Computed values

PtGe2 in Pnnm, dilute As solute; DFT-r2SCAN; heat of solution of As on Ge's site: -0.22 eV; heat of solution of As on Ge's site at saturation: 0.17 eV; change of volume by one atom of As on Ge's site: 0.1 Å³